Computed values

formula & system & theory & remark & E$_B$(Zr 3d5/2) (adsorbate-free surface E$_{vac}$ = 0, calibrated to one experimental line) [eV] \\
\hline
OH-terminated m-ZrO$_2$($\bar{1}$11) (4.5 bridging OH nm⁻²) & surface Zr atom (bonded to 6 O, and to Cl of the adsorbate; 1.5 Å below the adsorbate-free surface's top heavy atom; one of 2 alike) beside intact adsorbed MoOCl4, 0.75 nm⁻² coverage & HSE06 ΔSCF on r²SCAN+rVV10 geometries & its lab check passed, but had no case like this; its calibration, in a metal, may not carry over; a bond of the surface opens; less sure for a transition metal in a compound & 186.22 \\